DFT results

CCSD(T)//ωB97X-D3(BJ) gives gaseous SBr2 (name: sulfur dibromide) an adiabatic ionization energy of 9.21 eV.
ωB97M-V//ωB97X-D3(BJ) gives gaseous CHF2OCF2 (remark: not checked against measurements) an adiabatic ionization energy of 7.68 eV.